First-principles data

| compound | space group | theory | formation energy per atom [eV/atom] |
|---|---|---|---|
| C12H9BrN2 | No. 2 | r2SCAN+rVV10 | -0.02 |
| GaCr4V5 | No. 123 | DFT-r2SCAN | -0.04 |
| FeLiBr3 | No. 40 | r2SCAN+U+rVV10 | -1.15 |
| InIr4Sc5 | No. 123 | DFT-r2SCAN | -1.01 |
| Ni4PdPt | Pmmm | DFT-r2SCAN | -0.02 |
| ScV4Si3 | Amm2 | DFT-r2SCAN | -0.61 |
| PdSrSbO6 | No. 149 | DFT-r2SCAN | -1.49 |
| InCu5 | No. 189 | DFT-r2SCAN | 0.01 |
| Cu2Pd9Hf | No. 123 | DFT-r2SCAN | -0.34 |
| InTiHf2B | No. 123 | DFT-r2SCAN | -0.46 |
| PaBaBr6 | No. 12 | r2SCAN+rVV10 | -1.96 |
| Al2Se5 | I4/m | r2SCAN+rVV10 | -0.66 |
| Sr2B2S5 | No. 1 | r2SCAN+rVV10 | -1.35 |
| Rb2Ge3P3 | No. 12 | r2SCAN+rVV10 | -0.38 |
| ZnMg2AsN | No. 123 | DFT-r2SCAN | -0.59 |
| Sc5Sb | No. 65 | DFT-r2SCAN | -0.36 |